* amorphous 1:1:4 indium-gallium-zinc oxide, O atom (bonded to 4 Zn; 2.99 Å from the defect) at an O vacancy (charge +2; the missing O was bonded to 1 In, 1 Ga and 2 Zn; nearest metals Zn at 2.6 Å, In at 2.6 Å, Ga at 2.7 Å, Zn at 2.8 Å and Ga at 3.2 Å): r2SCAN (remark: not checked against measurements; a learned potential made the glass; without the cell's charged background, about 0.2 eV higher per unit of positive charge; with the core hole its sign may differ) O 1s binding energy shift in the initial-state approximation, relative to the O mean in the pristine film 0.46 eV, change in the atom's initial-state O 1s binding energy on introducing the defect 0.51 eV
* amorphous 3:2:1 indium-gallium-zinc oxide, O atom (bonded to 4 In at 2.09 to 2.25 Å), defect-free, quenched sample 6: r²SCAN with semicore states (remark: such values missed their lab check; a learned potential made the glass) ¹⁷O quadrupole coupling constant (C_Q) -1.60 MHz
* aqueous [VF2(OH)2(H2O)2]⁻, octahedral, triplet: B3LYP-D4/C-PCM with 12 explicit outer waters mean distance from vanadium to the coordinated fluorine atoms 1.974 Å, average vanadium–hydroxide bond distance 1.931 Å, mean V–O(H2O) bond length 2.155 Å, no. of H-bonds donated to outer H₂O 4, number of H-bonds accepted from outer-shell waters 7
* wurtzite ZnO with S on 8.33% of the anion sites, stress-free, Zn48O44S4 cell, single domain: LDA (remark: not checked against measurements) C11 208 GPa, C12 127 GPa, C13 115 GPa, C33 231 GPa, C44 37 GPa
* monoclinic HfO2 (P21/c), C on O's site next to Sn on Hf's site, on the O site with 4 Hf neighbours at a mean 2.20 Å, net spin 2 μB at charge 0 and 1 μB at charge -1, in a metastable form at charge 0: HISS (remark: one charge is never the lowest (negative U)) offset ΔQ of the potential energy curve minima for charge states 0 and -1 2.67 amu^½ Å, peak atomic displacement for the 0/-1 charge-state pair 0.11 Å
* reaction Ti(N(CH3)2)2Cl2* → Ti(N(CH3)2)2Cl* + Cl* on Al-terminated γ-TiAl(110) precovered with 5.8 C2H5 per nm², 1.37 nm² cell: harmonic transition-state theory on RPBE//rev-vdW-DF2 (remark: the barrier may be too high, as the path starts above the reactants' lowest state; the surface itself rearranges; may include the slab's own magnetism; the program warned about an electronic state; the layer rearranges into a higher form than its reference, and a lower one may exist; may include a further rebuilding of the surface; may be too fast, as any rise to the separated fragments isn't counted) log10 of the unblocked reaction probability per gas-surface encounter at 300 °C (no blocking by the layer) -30.3
* the gas-phase oxidative addition NbCp(CO)3 + CH3CH2I → Nb(C2H5)CpI(CO)3: PW6B95-D3(BJ)//ωB97X-D3(BJ) (remark: the same calculation in ωB97M-V missed its lab check on transition metals' reaction enthalpies) reaction enthalpy ΔHr (298 K) -158.6 kJ mol⁻¹
* O vacancy near the interface of amorphous HfO2 on one-layer WS2, 6.1 Å into the amorphous HfO2 from interface 2, at a site bonded to 3 Hf, Fermi level at the VBM of monolayer WS2, against O2 molecules: r²SCAN+rVV10 (remark: one site in one model; not checked against measurements) formation energy of the defect with charge q = +1 4.23 eV, formation energy of the defect with charge q = 0 6.61 eV
* OH-terminated a-SiO2, 4.1 OH/nm², etch step (*O)3SiF + HF(g) + HF(g) → (*O)2SiF2 + *OH + HF(g) (HF breaking the Si-O back bond, with a second HF as the proton's relay), at a site where one Si atom starts bonded to F at 1.59, O at 1.60, O at 1.62, O at 1.63 Å, 1.45 nm² cell: ωB97M-V//r²SCAN+rVV10 (remark: not checked against measurements; a better way to the gas may need less; one patch of a glass that a learned potential made; one site of one small amorphous model; the reference surface relaxed to a lower form; the surface is metastable, as it has a lower form) product desorption energy 0.40 eV
* AlAs (F-43m) with Mg on 6.25% of the Al sites (1.4×10²¹ cm⁻³), periodic array of neutral dopants, at the undoped r2SCAN lattice: r2SCAN (remark: not checked against measurements) ⟨Δa/a⟩ expected on full cell relaxation 0.320 %, solute lattice expansion coefficient (linear strain per solute number density) 2.34 Å3, calculated shift in band-gap energy when only the dopants' lattice strain is included 0.014 eV
* bond scission in SiCl4* yielding SiCl3* + Cl* on Si-terminated TaSi2(10-12) after adsorption of an additional 11.8 Si atoms nm⁻², 1.53 nm² cell: rev-vdW-DF2 (remark: this method missed its lab check on clean surfaces' barriers; DFT didn't follow the whole path; it binds differently on the clean surface) TS energy shift, covered minus clean surface, gas-referenced -0.03 eV
* gaseous CF3C≡CH, name: 3,3,3-trifluoropropyne: binary-encounter-Bethe (BEB) theory on G0W0 levels//ωB97X-D3(BJ) (remark: this method missed its lab check) maximum total ionisation cross section by electron impact 8.65 Å²
* C (Fd-3m), N on C's site next to Si on C's site, charge 0, spin 1/2, about Cs symmetry: DD-PBE0 on HSE06 geometries combined contribution of all carbon atoms to the net spin magnetisation 0.82 electrons, combined contribution of all nitrogen atoms to the net spin magnetisation 0.18 electrons, combined contribution of all silicon atoms to the net spin magnetisation 0.00 electrons
* Ta-O hydrolysis step in acidic wet etching of Ta2O5 (modeled by the TaO(OH)2-OTaO(OH)2 cluster) with aqueous H3O⁺, 6 further explicit waters, etchant at 1 mol/L, hydrolysis: r²SCAN-D4/SMD//B3LYP-D4 (remark: this method missed its lab check; includes the metal's uptake of water; the metal may hold too few waters; forms with a further bridge, which can be much lower, were left out) Gibbs free energy of activation for Ta–O bond cleavage at 25 °C relative to the separated reactants -51.0 kJ mol⁻¹, Gibbs energy ΔG of the post-reactive complex relative to the reactants at infinite separation (25 °C) -87.2 kJ mol⁻¹
* Ge(111) surface with each topmost Ge atom bonded to one H atom, etch step (*Ge)GeF3 + HF(g) + H2O(g) → *GeH + GeF4(g) + H2O(g) (HF breaking the last Ge-Ge back bond, with H2O as the proton's relay; once the site has reacted with 2 HF), 1.25 nm² cell: HSE06-D3(BJ)//r²SCAN+rVV10 with a ωB97M-V cluster correction (remark: not checked against measurements; may include the relief of strain in an etched pit; other bonds change too; the product probably lies well above its usual form) E(separated products) − E(separated reactants) 1.29 eV
* HCOOH adsorbed on Rh(211) precovered with 5.6 Cl per nm², 1.07 nm² cell: rev-vdW-DF2 net atoms-in-molecules (AIM) charge of the adsorbate 0.04 e, ΔWF on adsorption -0.46 eV, highest unscaled harmonic adsorbate frequency ω_max 3047 1/cm